First-principles data

orthorhombic TiCsCl3 (space group Imm2) by r²SCAN+rVV10 => net magnetic moment 0.00 μB/atom